DFT results

loss of one I atom from adsorbed Al(CH2CHCH2)I to the Al/Co-terminated CoAl(110) surface, leaving Al(CH2CHCH2)* and I* by r2SCAN+rVV10//rev-vdW-DF2 (remark: this method puts whole depositions too far uphill; the slab's lower magnetic state isn't used) → surface reaction energy ΔE, each adsorbate in its own cell -0.61 eV
hexagonal gallium nitride, B-for-Ga substitution (B_Ga), ground-state structure at each charge state q by DFT-HSE06 (remark: not checked against measurements) → (+1/0) charge transition level above the VBM at +1.5% hydrostatic volume change 0.155 eV, CTL (+1/0) referenced to the valence band edge at +1% strain, uniaxial loading along [100] 0.005 eV
polar Pca2₁ phase of HfO2 with 12.5 cat.% Nb and N on 6.25% of anion sites, zero external stress, one Hf28Nb4O60N4 SQS supercell, one domain, index 1 for the long axis and 3 for the polar axis, pointing along P relative to fluorite by DFT (LDA) (remark: not checked against measurements) → C44 93 GPa, C55 99 GPa, C66 142 GPa
N vacancy near the interface of SiO2 on the polar faces of GaN, 5.9 Å into the GaN from interface 2, the N face, (000-1), of GaN against SiO2, at a site bonded to 4 Ga, Fermi level at the VBM of GaN, against N2 molecules by HISS (remark: one site in one model; not checked against measurements) → E_f (q = +2) 0.33 eV, E_f (q = +1) 1.09 eV, E_f (q = 0) 4.62 eV, E_f (q = -1) 8.22 eV